Task: estimate the rVV10 result for monoclinic Ti2MoTe6 (C2/m, monoclinic).
Answer: spin polarisation near the Fermi level -5.79 % and largest spin moment on one atom 0.640 μB

Task: estimate the DFT-LDA result for VMnAl2 (P4/mmm) (-3% biaxial strain in the (001) plane).
Answer: magnetic moment 0.6 μB per atom

Q: What does PET-OMat-S (machine-learned potential) give for cubic SrB6 (Pm-3m, cubic) (-2.25% uniaxial strain along [110])?
A: The lowest optical phonon at the zone centre (negative if imaginary) is 143.5 cm⁻¹.

Task: estimate the PBEsol+DMFT result for L10 CoNi (P4/mmm) (started as P4/mmm).
Answer: calculated band gap 0.0 eV

Task: estimate the DFT-LDA result for trigonal ordered NbS0.5Se0.5Te (P3m1, trigonal) (P3m1 order with 4% unlike pairs) (remark: doubtful: it includes the strain energy of another functional's geometry).
Answer: energy relative to the P3m1 order with 8% unlike pairs 13.13 meV/atom

Q: What does rev-vdW-DF2 give for trigonal CuWS2Se2 (P-3m1, trigonal)?
A: The density of states within about 0.2 eV of the Fermi level is 0.781 states/eV per atom.

Task: estimate the PBEsol+DMFT result for 1T-NbSe2 (P-3m1) (+2.4% uniaxial strain along [11-20]).
Answer: largest lasting moment of a d shell in the paramagnet 0.170 μB, largest instantaneous moment of a d shell 1.708 μB and mass enhancement of the quasiparticles 1.132

Task: estimate the PET-OMat-S (machine-learned potential) result for trigonal HfPtVS6 (P-31c, trigonal) (remark: doubtful: it includes the strain energy of another functional's geometry).
Answer: energy relative to the P312 order -0.999 meV/atom

Q: What does PBEsol+D3(BJ) give for rhombohedral CaSnO3 (R-3, rhombohedral) (-1.5% biaxial strain in the (0001) plane)?
A: The electron effective mass is 0.37 electron masses.

Task: estimate the DFT-LDA result for CoNi2Cd (P4/mmm).
Answer: density of states within about 0.2 eV of the Fermi level 0.983 states/eV per atom, mean Fermi velocity 2.729 10⁵ m/s, spin polarisation near the Fermi level -62.05 % and largest spin moment on one atom 1.712 μB

Q: What does MACE-MPA-0 (machine-learned potential) give for monoclinic CuAg (P2_1/m, monoclinic) (remark: doubtful; without LO-TO splitting)?
A: The highest zone-center phonon is 181 cm⁻¹.

Q: What does DFT (PBEsol) give for KMgIrCl6 (P312) (on the lattice of RbMgIrCl6)?
A: The electron effective mass is 3.93 electron masses.

Task: estimate the HSE06 hybrid DFT result for tetragonal tungsten bronze K0.6Li0.4NbO3 (P4/mbm, tetragonal).
Answer: electron effective mass 0.51 electron masses

Q: What does GAM give for orthorhombic Hf5ZrMnMg5 (Imm2, orthorhombic) (remark: doubtful: it includes the strain energy of another functional's geometry)?
A: The formation energy is 0.2 eV per atom.

Task: estimate the DFT-LDA result for CoRu5Sn6 (C2/m) (+1.2% biaxial strain in the (001) plane).
Answer: density of states within about 0.4 eV of the Fermi level 1.165 states/eV per atom, spin polarisation near the Fermi level -18.53 % and largest spin moment on one atom 1.030 μB

Task: estimate the WC result for tetragonal AmO2 (P4_2/mnm, tetragonal) (remark: doubtful).
Answer: density of states within about 0.2 eV of the Fermi level 0.731 states/eV per atom and spin polarisation near the Fermi level 100 %